Calculated properties

gas-phase ion-pair formation e⁻ + TeMePh → TePh⁻ + CH3⁺ + e⁻; CCSD(T)//ωB97X-D3(BJ) (remark: not checked against measurements); thermochemical threshold energy at 0 K 9.86 eV
gas-phase ion-pair formation e⁻ + LaCl3(NMe3) → LaCl2(NMe3)⁺ + Cl⁻ + e⁻; r2SCAN-D4//ωB97X-D3(BJ) (remark: not checked against measurements); thermochemical threshold energy at 0 K 6.98 eV
gas-phase ion-pair formation e⁻ + SbCl2(OiPr) → SbCl(OiPr)⁺ + Cl⁻ + e⁻; ωB97M-V//ωB97X-D3(BJ) (remark: not checked against measurements); thermochemical threshold energy at 0 K 7.43 eV
gas-phase ion-pair formation e⁻ + NMe3 → NMe2⁺ (rearranged) + CH3⁻ + e⁻, parent molecule: trimethylamine; r2SCAN-D4//ωB97X-D3(BJ) (remark: not checked against measurements); thermochemical threshold energy at 0 K 9.01 eV
gas-phase ion-pair formation e⁻ + InCpCl2 → InCpCl⁺ (rearranged) + Cl⁻ + e⁻; CCSD(T)//ωB97X-D3(BJ) (remark: not checked against measurements); thermochemical threshold energy at 0 K 6.88 eV
gas-phase ion-pair formation e⁻ + YCl3(NMe3) → YCl3⁻ + NMe3⁺ + e⁻; B2GP-PLYP-D3(BJ)//ωB97X-D3(BJ) (remark: not checked against measurements); thermochemical threshold energy at 0 K 8.05 eV
gas-phase ion-pair formation e⁻ + TeCl(OtBu) → TeCl⁻ + OtBu⁺ (rearranged) + e⁻; CCSD(T)//ωB97X-D3(BJ) (remark: not checked against measurements); thermochemical threshold energy at 0 K 6.02 eV
gas-phase ion-pair formation e⁻ + SbMe2(OSiMe3) → SbMe2⁺ + OSiMe3⁻ + e⁻; CCSD(T)//ωB97X-D3(BJ) (remark: not checked against measurements); thermochemical threshold energy at 0 K 8.28 eV
gas-phase dissociative electron attachment e⁻ + Mg(OH)(hfac) → Mg(hfac)⁻ + OH, hfac: hexafluoroacetylacetonato; PBE0-D3(BJ)//ωB97X-D3(BJ) (remark: not checked against measurements; a ground state's spin is unsure); thermochemical threshold energy at 0 K 2.73 eV
gas-phase e⁻ + MoCl5(C5H5N) → [MoCl5]⁺ + C5H5N + 2 e⁻, py: pyridine; ωB97M-V//ωB97X-D3(BJ) (remark: not checked against measurements); thermochemical threshold energy at 0 K 10.57 eV
gas-phase ion-pair formation e⁻ + TeCl(NHtBu) → Te(NHtBu)⁺ + Cl⁻ + e⁻; ωB97M-V//ωB97X-D3(BJ) (remark: not checked against measurements; a ground state's spin is unsure; spin-contaminated); thermochemical threshold energy at 0 K 6.69 eV
the gas-phase ion-pair formation e⁻ + TaCl4(NiPr2) → TaCl4⁻ + NiPr2⁺ (rearranged) + e⁻; ωB97M-V//ωB97X-D3(BJ) (remark: not checked against measurements; a ground state's spin is unsure); thermochemical threshold energy at 0 K 5.87 eV
gas-phase ion-pair formation e⁻ + RuH(hfac)(CO)2 → RuH(hfac)(CO)⁻ + CO⁺ + e⁻, hfac: hexafluoroacetylacetonato; PBE0-D3(BJ)//ωB97X-D3(BJ) (remark: not checked against measurements); thermochemical threshold energy at 0 K 13.98 eV
gas-phase dissociative ionization e⁻ + SiF2(SMe) → SiF2 + SMe⁺ (rearranged) + 2 e⁻; CCSD(T)//ωB97X-D3(BJ) (remark: not checked against measurements); thermochemical threshold energy at 0 K 9.47 eV
gas-phase dissociative electron attachment e⁻ + TeCl(NHtBu) → Te(NHtBu)⁻ + Cl; r2SCAN-D4//ωB97X-D3(BJ) (remark: not checked against measurements); thermochemical threshold energy at 0 K 1.27 eV
gas-phase dissociative ionization e⁻ + Ta(NtBu)Cl → TaCl + NtBu⁺ (rearranged) + 2 e⁻; CCSD(T)//ωB97X-D3(BJ) (remark: not checked against measurements; includes a large, rough spin-orbit shift; a ground state's spin is unsure); thermochemical threshold energy at 0 K 12.20 eV
gas-phase dissociative ionization e⁻ + Hf(OMe)4(thf) → Hf(OMe)3(thf) + OCH3⁺ (rearranged) + 2 e⁻, thf: tetrahydrofuran; ωB97M-V//ωB97X-D3(BJ) (remark: not checked against measurements); thermochemical threshold energy at 0 K 12.29 eV
gas-phase dissociative electron attachment e⁻ + InBr3(NHMe2) → InBr3⁻ + HNMe2; CCSD(T)//ωB97X-D3(BJ) (remark: not checked against measurements); thermochemical threshold energy at 0 K -0.93 eV
gas-phase ion-pair formation e⁻ + Sc(NH2)(NEtMe)2 → Sc(NEtMe)2⁺ (rearranged) + NH2⁻ + e⁻; ωB97M-V//ωB97X-D3(BJ) (remark: not checked against measurements); thermochemical threshold energy at 0 K 8.50 eV
gas-phase dissociative ionization e⁻ + Sb(NMe2)3 → Sb(NMe2)2 + NMe2⁺ (rearranged) + 2 e⁻; r2SCAN-D4//ωB97X-D3(BJ) (remark: not checked against measurements); thermochemical threshold energy at 0 K 8.06 eV
polar dissociation of gaseous MgCl(NiPr2) under electron impact (negative ion: MgCl⁻, positive ion: rearranged NiPr2⁺); ωB97M-V//ωB97X-D3(BJ) (remark: not checked against measurements); thermochemical threshold energy at 0 K 6.10 eV
gas-phase dissociative ionization e⁻ + SbCl2(OiPr) → SbCl(OiPr)⁺ + Cl + 2 e⁻; CCSD(T)//ωB97X-D3(BJ) (remark: not checked against measurements); thermochemical threshold energy at 0 K 10.96 eV
gas-phase dissociative ionization e⁻ + MnCp(CO)2(OH2) → MnCp(CO)2 + H2O⁺ + 2 e⁻; B2GP-PLYP-D3(BJ)//ωB97X-D3(BJ) (remark: not checked against measurements; the double hybrid and the other functionals disagree; a ground state's spin is unsure; spin-contaminated); thermochemical threshold energy at 0 K 13.73 eV
the gas-phase ion-pair formation e⁻ + PMe2(SiMe3) → PMe2⁻ + SiMe3⁺ + e⁻; PBE0-D3(BJ)//ωB97X-D3(BJ) (remark: not checked against measurements); thermochemical threshold energy at 0 K 8.72 eV
gas-phase ion-pair formation e⁻ + Hdmap → CH3CH(CH2)OH⁻ + NMe2⁺ (rearranged) + e⁻, parent molecule: 1-dimethylamino-2-propanol; B2GP-PLYP-D3(BJ)//ωB97X-D3(BJ) (remark: not checked against measurements); thermochemical threshold energy at 0 K 8.54 eV
gas-phase dissociative ionization e⁻ + SbMe2Ph → SbMe2 + Ph⁺ + 2 e⁻; ωB97M-V//ωB97X-D3(BJ) (remark: not checked against measurements); thermochemical threshold energy at 0 K 11.04 eV
gas-phase dissociative electron attachment e⁻ + S(NHMe)(NEtMe) → S(NHMe) + NEtMe⁻; CCSD(T)//ωB97X-D3(BJ) (remark: not checked against measurements); thermochemical threshold energy at 0 K 1.53 eV
gas-phase dissociative electron attachment e⁻ + MgCp(vinyl) → MgCp + C2H3⁻; PBE0-D3(BJ)//ωB97X-D3(BJ) (remark: not checked against measurements); thermochemical threshold energy at 0 K 2.40 eV
appearance of Cl⁺ from gaseous LaCl2(NiPr2) under electron impact (co-products: LaCl(NiPr2) + 2 e⁻); PBE0-D3(BJ)//ωB97X-D3(BJ) (remark: not checked against measurements); thermochemical threshold energy at 0 K 18.26 eV
gas-phase dissociative electron attachment e⁻ + YH(OEt)2 → Y(OEt)2 + H⁻; CCSD(T)//ωB97X-D3(BJ) (remark: not checked against measurements); thermochemical threshold energy at 0 K 2.20 eV
the gas-phase ion-pair formation e⁻ + SbCl2(NMe2) → SbCl2⁻ + NMe2⁺ (rearranged) + e⁻; B2GP-PLYP-D3(BJ)//ωB97X-D3(BJ) (remark: not checked against measurements; a ground state's spin is unsure); thermochemical threshold energy at 0 K 6.35 eV
the gas-phase ion-pair formation e⁻ + NbF4(OtBu) → NbF3(OtBu)⁺ + F⁻ + e⁻; PBE0-D3(BJ)//ωB97X-D3(BJ) (remark: not checked against measurements); thermochemical threshold energy at 0 K 8.77 eV